{"formula": "hexagonal CrN₂", "sg": "P6₃/mmc", "case": "Mg at an interstitial site", "xc": "r2SCAN", "remark": "may include the filling of a band", "intercalation voltage for one added Mg atom [V]": -3.18}